Computed values

GGA-PBEsol predicts that perovskite CaTiO$_3$ with 6 Ti replaced by Zr in a supercell of 8 formula units (single quasi-random supercell, zero stress) (remark: not checked against measurements) has an energy with respect to 0.25 CaTiO$_3$ + 0.75 CaZrO$_3$ in their perovskite phases of 53.4 meV per formula unit.